Compound & Case & Theory & Remark & Result \\
\hline
reaction Ru(dmpd)2* → Ru(CH3C(CH2)CC(CH2)CH3)(dmpd)* + H* on Ru(10-11) & dmpd: 2,4-dimethylpentadienyl & harmonic transition-state theory on RPBE//rev-vdW-DF2 & the barrier may be far too high, as the path may not begin at the reactant's lowest pose; the reactant is unbound in this method, so this means little & log10 of the forward rate constant in s⁻¹ at 200 °C 4.4; log10 of the forward rate constant in s⁻¹ at 300 °C 5.8; log10 of the forward rate constant in s⁻¹ at 400 °C 6.8 \\
MoO2F2* → MoO2F* + F* on Mo(110) already carrying 7.1 × 10¹⁴ CH3/cm² & 1.12 nm² cell & harmonic transition-state theory on optB88-vdW//rev-vdW-DF2 & the same calculation in rev-vdW-DF2 missed its lab check on clean surfaces' barriers; the barrier may be too high, as the path starts above the reactants' lowest state; the saddle has no imaginary mode on a rigid slab; may be too fast, as any rise to the separated fragments isn't counted & log10 of the forward rate constant in s⁻¹ at 200 °C 3.1; log10 of the forward rate constant in s⁻¹ at 300 °C 4.8; log10 of the forward rate constant in s⁻¹ at 400 °C 6.0; log10 of the unblocked reaction probability per gas-surface encounter at 300 °C (no blocking by the layer) 0.0 \\
reaction Rh(CH2CHCH2)3* + O* → Rh(CH2CHCH2)2(CH2CHCH)* + OH* on the Rh(100) surface & - & harmonic transition-state theory on rev-vdW-DF2 & this method missed its lab check on barriers; a bond is so stretched that an adsorbate may be little more than its pieces; the barrier may be far too high, as the path may not begin at the reactant's lowest pose & common logarithm of the rate constant of the forward reaction in s⁻¹ per site, at 200 °C and unit coverages 3.7; common logarithm of the rate constant of the forward reaction in s⁻¹ per site, at 300 °C and unit coverages 5.2; common logarithm of the rate constant of the forward reaction in s⁻¹ per site, at 400 °C and unit coverages 6.2; log10 of the reverse rate constant in s⁻¹ at 300 °C, per site at unit coverages 0.9 \\
reaction SiH3CH3* → CH3* + SiH3* on Si-terminated CoSi2(111) precovered with 5.4 CH3 per nm² & 1.12 nm² cell & harmonic transition-state theory on RPBE//rev-vdW-DF2 & the surface itself rearranges; the reactant is unbound in this method, so this means little & log10 of the forward rate constant in s⁻¹ at 200 °C -12.2; log10 of the forward rate constant in s⁻¹ at 300 °C -8.1; log10 of the forward rate constant in s⁻¹ at 400 °C -5.3 \\
MoF4–F bond-breaking step MoF5* → MoF4* + F* on Si-terminated Mo3Si(110) with 5.9 CH3 nm⁻² preadsorbed & 1.35 nm² cell & harmonic transition-state theory on RPBE//rev-vdW-DF2 & the layer rearranges into a higher form than its reference, and a lower one may exist; the surface itself rearranges; may be too fast, as any rise to the separated fragments isn't counted; further bonds break past the saddle; the reactant is unbound in this method, so this means little & log10 of the forward rate constant in s⁻¹ at 200 °C 8.6; log10 of the forward rate constant in s⁻¹ at 300 °C 9.4; log10 of the forward rate constant in s⁻¹ at 400 °C 9.9 \\
the reaction Hf(CH3)(Cp)* → Hf(CH3)* + (Cp)* on Hf/N-terminated HfN(100) & - & harmonic transition-state theory on r²SCAN+rVV10//rev-vdW-DF2 & the same calculation in rev-vdW-DF2 missed its lab check on barriers; DFT didn't follow the whole path & log10 of the forward rate constant in s⁻¹ at 200 °C -3.9; log10 of the forward rate constant in s⁻¹ at 300 °C -1.0; log10 of the forward rate constant in s⁻¹ at 400 °C 1.0; log10 of the reverse rate constant in s⁻¹ at 300 °C, per site at unit coverages 8.5 \\
reaction CCCH2O* + O* → CCCHO* + OH* on the Ir(100) surface & - & harmonic transition-state theory on r²SCAN+rVV10//rev-vdW-DF2 & the same calculation in rev-vdW-DF2 missed its lab check on barriers & common logarithm of the rate constant of the forward reaction in s⁻¹ per site, at 200 °C and unit coverages -0.1; common logarithm of the rate constant of the forward reaction in s⁻¹ per site, at 300 °C and unit coverages 2.2; common logarithm of the rate constant of the forward reaction in s⁻¹ per site, at 400 °C and unit coverages 3.8; log10 of the reverse rate constant in s⁻¹ at 300 °C, per site at unit coverages -2.1 \\
reaction TiI4* → TiI3* + I* on Al-terminated γ-TiAl(110) precovered with 8.8 CH3 per nm² & 1.37 nm² cell & harmonic transition-state theory on optB88-vdW//rev-vdW-DF2 & the same calculation in rev-vdW-DF2 missed its lab check on clean surfaces' barriers; the surface itself rearranges; the layer rearranges into a lower form than its reference; the layer has a lower arrangement that the search missed; counts from the reactant's rearranged layer; the search may have missed a lower arrangement of the layer; may include a further rebuilding of the surface; the layer is metastable; may be too fast, as any rise to the separated fragments isn't counted; DFT didn't follow the whole path & log10 of the forward rate constant in s⁻¹ at 200 °C 6.7; log10 of the forward rate constant in s⁻¹ at 300 °C 7.6; log10 of the forward rate constant in s⁻¹ at 400 °C 8.3 \\
reaction AlI* + H* → Al* + HI* on Al/Cu-terminated η2-CuAl(001) (axes b < c < a) & - & harmonic transition-state theory on RPBE//rev-vdW-DF2 & the path's real top is probably higher; probably too high; only an estimate, as no saddle converged & common logarithm of the rate constant of the forward reaction in s⁻¹ per site, at 200 °C and unit coverages -2.9; common logarithm of the rate constant of the forward reaction in s⁻¹ per site, at 300 °C and unit coverages 0.1; common logarithm of the rate constant of the forward reaction in s⁻¹ per site, at 400 °C and unit coverages 2.2; log10 of the reverse rate constant in s⁻¹ at 300 °C, per site at unit coverages 13.1 \\
elementary step AlI3* → AlI2* + I* on the Al-terminated (001) surface of θ-phase CuAl2 at a preadsorbed Cl coverage of 8.2 nm⁻² & 1.46 nm² cell & harmonic transition-state theory on rev-vdW-DF2 & this method missed its lab check on clean surfaces' barriers; the surface itself rearranges; the layer rearranges into a higher form than its reference, and a lower one may exist; may be too fast, as any rise to the separated fragments isn't counted & log10 of the forward rate constant in s⁻¹ at 200 °C 3.0; log10 of the forward rate constant in s⁻¹ at 300 °C 4.7; log10 of the forward rate constant in s⁻¹ at 400 °C 5.9 \\
the reaction Ta(CH3)3(NH2)Cl2* → Ta(CH3)3Cl2* + NH2* on N-terminated ε-TaN(10-11) & - & harmonic transition-state theory on RPBE//rev-vdW-DF2 & a bond is so stretched that an adsorbate may be little more than its pieces; a pose with a barely broken bond is lower; the barrier may be too low, as DFT didn't follow the whole path & log10 of the forward rate constant in s⁻¹ at 200 °C 12.7; log10 of the forward rate constant in s⁻¹ at 300 °C 12.8; log10 of the forward rate constant in s⁻¹ at 400 °C 12.9 \\
surface decomposition of Al(CH3)2Cl2* to Al(CH3)2Cl* + Cl* on the Al termination of Ni2Al3(10-11) & - & harmonic transition-state theory on rev-vdW-DF2 & this method missed its lab check on barriers & log10 of the forward rate constant in s⁻¹ at 200 °C 11.0; log10 of the forward rate constant in s⁻¹ at 300 °C 11.2; log10 of the forward rate constant in s⁻¹ at 400 °C 11.4; log10 of the reverse rate constant in s⁻¹ at 300 °C, per site at unit coverages 9.1 \\
the reaction Si2Cl6* → SiCl2SiCl3* + Cl* on Si-terminated C54-TiSi2(111) precovered with 5.1 I per nm² & 1.36 nm² cell & harmonic transition-state theory on r²SCAN+rVV10//rev-vdW-DF2 & the same calculation in rev-vdW-DF2 missed its lab check on clean surfaces' barriers; the layer rearranges into a higher form than its reference, and a lower one may exist; only an estimate, as no saddle converged; may be too fast, as any rise to the separated fragments isn't counted & log10 of the forward rate constant in s⁻¹ at 200 °C -15.1; log10 of the forward rate constant in s⁻¹ at 300 °C -10.4; log10 of the forward rate constant in s⁻¹ at 400 °C -7.0; log10 of the unblocked reaction probability per gas-surface encounter at 300 °C (no blocking by the layer) -23.2 \\
Si3H8* → SiH3SiH2* + SiH3* on NbSi2(10-12) with Si termination and a CH3 precoverage of 7.8 per nm² & 1.53 nm² cell & harmonic transition-state theory on optB88-vdW//rev-vdW-DF2 & the same calculation in rev-vdW-DF2 missed its lab check on clean surfaces' barriers; the surface itself rearranges; it may split as it lands; the saddle has no imaginary mode on a rigid slab; the layer rearranges into a higher form than its reference, and a lower one may exist; may include a further rebuilding of the surface; further bonds break past the saddle & log10 of the forward rate constant in s⁻¹ at 200 °C -4.4; log10 of the forward rate constant in s⁻¹ at 300 °C -1.9; log10 of the forward rate constant in s⁻¹ at 400 °C -0.2 \\
Al(C2H5)2(Cp)* ⟶ Al(C2H5)2* + (Cp)* on Al/Ni-terminated NiAl (110) & - & harmonic transition-state theory on r²SCAN+rVV10//rev-vdW-DF2 & the same calculation in rev-vdW-DF2 missed its lab check on barriers; an adsorbate's ring lies on the surface, and has nearly left its metal; no saddle was found on the path & log10 of the forward rate constant in s⁻¹ at 200 °C 11.0; log10 of the forward rate constant in s⁻¹ at 300 °C 11.5; log10 of the forward rate constant in s⁻¹ at 400 °C 11.9 \\
reaction PtO(Cp)* → Pt(Cp)* + O* on Pt(111) & - & harmonic transition-state theory on optB88-vdW//rev-vdW-DF2 & the same calculation in rev-vdW-DF2 missed its lab check on barriers; an adsorbate's ring lies on the surface, and has nearly left its metal & log10 of the forward rate constant in s⁻¹ at 200 °C 10.3; log10 of the forward rate constant in s⁻¹ at 300 °C 10.9; log10 of the forward rate constant in s⁻¹ at 400 °C 11.3 \\
surface reaction CH3CH_ads → CH3C_ads + H_ads on RuAl(110), Al/Ru termination & - & harmonic transition-state theory on RPBE//rev-vdW-DF2 & the saddle is mainly another motion than the bond's breaking & log10 of the forward rate constant in s⁻¹ at 200 °C 13.0; log10 of the forward rate constant in s⁻¹ at 300 °C 13.1; log10 of the forward rate constant in s⁻¹ at 400 °C 13.1; log10 of the reverse rate constant in s⁻¹ at 300 °C, per site at unit coverages 3.3 \\
the reaction SiH3CH3* → SiH2CH3* + H* on Si-terminated Mo5Si3(110) & - & harmonic transition-state theory on r²SCAN+rVV10//rev-vdW-DF2 & the same calculation in rev-vdW-DF2 missed its lab check on barriers; the barrier may be too low, as DFT didn't follow the whole path; it probably has a faster way to split & log10 of the forward rate constant in s⁻¹ at 200 °C 12.6; log10 of the forward rate constant in s⁻¹ at 300 °C 12.7; log10 of the forward rate constant in s⁻¹ at 400 °C 12.7; log10 of the reverse rate constant in s⁻¹ at 300 °C, per site at unit coverages 6.5; log10 of the reactive sticking coefficient at 300 °C 0.0 \\
reaction Zr(CH3CH(CH2)CH3)CpCl2* + H* → ZrCpCl2* + CH3CH(CH3)CH3* on Al-terminated D023-ZrAl3(110) & - & harmonic transition-state theory on optB88-vdW//rev-vdW-DF2 & the same calculation in rev-vdW-DF2 missed its lab check on barriers & common logarithm of the rate constant of the forward reaction in s⁻¹ per site, at 200 °C and unit coverages 6.3; common logarithm of the rate constant of the forward reaction in s⁻¹ per site, at 300 °C and unit coverages 7.5; common logarithm of the rate constant of the forward reaction in s⁻¹ per site, at 400 °C and unit coverages 8.4; log10 of the reverse rate constant in s⁻¹ at 300 °C, per site at unit coverages -2.1 \\
Si2Cl6* → SiCl2SiCl3* + Cl* on Ni/Si-terminated NiSi(111) with 1.9 acac per nm² & 1.54 nm² cell, acac: acetylacetonate & harmonic transition-state theory on optB88-vdW//rev-vdW-DF2 & the same calculation in rev-vdW-DF2 missed its lab check on clean surfaces' barriers; may be too fast, as any rise to the separated fragments isn't counted & log10 of the forward rate constant in s⁻¹ at 200 °C 2.8; log10 of the forward rate constant in s⁻¹ at 300 °C 4.4; log10 of the forward rate constant in s⁻¹ at 400 °C 5.5; log10 of the unblocked reaction probability per gas-surface encounter at 300 °C (no blocking by the layer) -5.4 \\
reaction RuF5* + Si* → RuF4* + SiF* on Ru/Si-terminated CsCl-type RuSi(110) precovered with 14.4 Si per nm² & 0.97 nm² cell & harmonic transition-state theory on RPBE//rev-vdW-DF2 & an adsorbed state may be short-lived; it may split as it lands; the surface itself rearranges; the barrier may be far too high, as the path may not begin at the reactant's lowest pose; the path may rise further; only an estimate, as no saddle converged; may be too fast, as any rise to the separated fragments isn't counted & common logarithm of the rate constant of the forward reaction in s⁻¹ per site, at 200 °C and unit coverages -2.2; common logarithm of the rate constant of the forward reaction in s⁻¹ per site, at 300 °C and unit coverages 0.6; common logarithm of the rate constant of the forward reaction in s⁻¹ per site, at 400 °C and unit coverages 2.5 \\